Calculated properties

Calculations on a surface Si atom (bonded to 3 O, and to O of the adsorbate; 1.7 Å below the adsorbate-free surface's top heavy atom) beside reacted SO2 (inserted into a surface Si-O bond) on amorphous SiO2 with 4.1 OH per nm² (coverage 0.69 per nm²) with HSE06 ΔSCF on r²SCAN+rVV10 geometries (remark: its lab check passed, but had no case like this; one small patch, and a learned potential made the glass; the surface is metastable, as it has a lower form; other products may be lower) yield a BE(Si 2p3/2) relative to E_vac of the surface prior to adsorption (single-line experimental calibration) of 109.16 eV and a silicon 2p3/2 core-electron binding energy shift (ΔCEBE) from the same level in the substrate of 0.24 eV.
Calculations on a Si atom (in Cl2HSi; bonded to H and 2 Cl, and to Si of the surface) of reacted SiHCl3 (split into Cl2HSi (on Si) and Cl (on Si)) on unpassivated silicon (100) in the p(2×2) tilted-dimer structure (surface concentration Γ = 0.85 nm⁻²) with PBEsol ΔSCF on r²SCAN+rVV10 geometries (remark: its lab check passed, but had no case like this; other products may be lower) yield a BE(Si 2p3/2) relative to E_vac of the surface prior to adsorption (single-line experimental calibration) of 106.61 eV and a silicon 2p3/2 core-electron binding energy shift (ΔCEBE) from the same level in the substrate of 2.27 eV.
With PBEsol ΔSCF on r²SCAN+rVV10 geometries, we obtain for a surface Si atom (bonded to 4 Ni, and to O of the adsorbate; 0.1 Å above the adsorbate-free surface's top heavy atom) beside adsorbed atomic O on bare NiSi(010), in the setting Pnma, whose b is the shortest axis (coverage 0.89 per nm²) (remark: its lab check passed, but had no case like this; the thin slab distorts; the surface is metastable, as it has a lower form; a bond of the surface opens) a Si 2p3/2 binding energy (referenced to the Fermi level, calibrated to one measured line) of 99.95 eV and a silicon 2p3/2 core-electron binding energy shift (ΔCEBE) from the same level in the substrate of 0.19 eV.